* Zr₂TaNb₆Pb in P4/mmm: isotropic Eliashberg theory in r2SCAN T_c (isotropic Migdal–Eliashberg) 12.1 K
* Zr8N7 in Fm-3m, spin-orbit: if heavy: isotropic Eliashberg theory in r2SCAN T_c (isotropic Migdal–Eliashberg) 8.7 K
* Au2In3 in P-3m1: isotropic Eliashberg theory in r2SCAN T_c (isotropic Migdal–Eliashberg) 1.6 K
* Tc7N in R-3: isotropic Eliashberg theory in PBEsol T_c (isotropic Migdal–Eliashberg) 11.4 K
* TiVAl₄B₁₂ in P6mm: isotropic Eliashberg theory in PBEsol T_c (isotropic Migdal–Eliashberg) 2.7 K
* MoTc₄Si₃ in I4/mcm: isotropic Eliashberg theory in PBEsol T_c (isotropic Migdal–Eliashberg) 12.7 K
* KCu₂Au₃ in P6/mmm, spin-orbit: if heavy: Eliashberg theory (on r2SCAN's linear response, with PBEsol's spin-orbit correction) T_c (isotropic Migdal–Eliashberg) 0.0 K, r2SCAN superconducting critical temperature from the anisotropic Eliashberg equations with any spin–orbit coupling (SOC) correction applied 0.0 K, EPC constant λ 0.28, α²F-weighted log-average phonon energy from r2SCAN, including any correction for SOC 9.5 meV, linear specific heat coefficient γ_el (r2SCAN, incl. any SOC correction) 4.81 mJ/(mol K²), λ⟨ω²⟩ (r2SCAN, with any SOC correction) 35 meV²
* Sc₂ReTc₃ in P6₃/mmc: isotropic Eliashberg theory in r2SCAN T_c (isotropic Migdal–Eliashberg) 12.7 K
* ZnGa₃Ge₂Te₂ in C2, spin-orbit: if heavy: Eliashberg theory (on r2SCAN's linear response, with PBEsol's spin-orbit correction) T_c (isotropic Migdal–Eliashberg) 1.0 K, r2SCAN superconducting critical temperature from the anisotropic Eliashberg equations with any spin–orbit coupling (SOC) correction applied 1.0 K, EPC constant λ 0.53, α²F-weighted log-average phonon energy from r2SCAN, including any correction for SOC 10.6 meV, linear specific heat coefficient γ_el (r2SCAN, incl. any SOC correction) 11.16 mJ/(mol K²), clean-limit London penetration depth (r2SCAN, with any spin-orbit correction) 85 nm
* HfVMo in Imma, spin-orbit: if heavy: Eliashberg theory (on r2SCAN's linear response, with PBEsol's spin-orbit correction) T_c (isotropic Migdal–Eliashberg) 1.5 K, r2SCAN superconducting critical temperature from the anisotropic Eliashberg equations with any spin–orbit coupling (SOC) correction applied 1.7 K, EPC constant λ 0.51, α²F-weighted log-average phonon energy from r2SCAN, including any correction for SOC 17.6 meV, linear specific heat coefficient γ_el (r2SCAN, incl. any SOC correction) 12.51 mJ/(mol K²), clean-limit London penetration depth (r2SCAN, with any spin-orbit correction) 62 nm
* antifluorite Be₂B, spin-orbit: if heavy: isotropic Eliashberg theory in r2SCAN T_c (isotropic Migdal–Eliashberg) 9.0 K
* Ca₂Hg₁₁Pb₅ in P3m1: isotropic Eliashberg theory in PBEsol T_c (isotropic Migdal–Eliashberg) 2.7 K
* ScNb₂C₂N in I4/mmm, spin-orbit: if heavy: isotropic Eliashberg theory in r2SCAN T_c (isotropic Migdal–Eliashberg) 7.4 K
* RhGa3 in Cmcm, spin-orbit: if heavy: isotropic Eliashberg theory in r2SCAN T_c (isotropic Migdal–Eliashberg) 1.6 K
* Ti2Ta2C3O in R-3m, spin-orbit: if heavy: Eliashberg theory (on r2SCAN's linear response, with PBEsol's spin-orbit correction) T_c (isotropic Migdal–Eliashberg) 6.8 K, r2SCAN superconducting critical temperature from the anisotropic Eliashberg equations with any spin–orbit coupling (SOC) correction applied 7.3 K, EPC constant λ 0.68, α²F-weighted log-average phonon energy from r2SCAN, including any correction for SOC 27.3 meV, linear specific heat coefficient γ_el (r2SCAN, incl. any SOC correction) 12.16 mJ/(mol K²), clean-limit London penetration depth (r2SCAN, with any spin-orbit correction) 45 nm
* Nb₃As₂Te₂ in P3̄m1: isotropic Eliashberg theory in r2SCAN T_c (isotropic Migdal–Eliashberg) 4.7 K